DFT results

At the PBEsol level, In₂Al₅P₇ (I4̄m2) shows an average volume per atom of 22 Å³/atom.